Simulation summary

LDA on r2SCAN+rVV10 geometries gives a freestanding (001)-oriented HfO2 thin film 6 cation layers thick, cut from the ferroelectric orthorhombic Pca2_1 phase (polar axis c, 1×2 cell, with 2 × (OH⁻ added on the positive face and H⁺ added on the negative face), doped with 1 Zr for Hf per 52 Å² cell, dopants in the outermost cation layer at the polarization's positive face) (remark: the same calculation in r2SCAN+rVV10 missed its lab check) a segregation energy from the film's middle (negative if favorable) of -0.059 eV per Zr.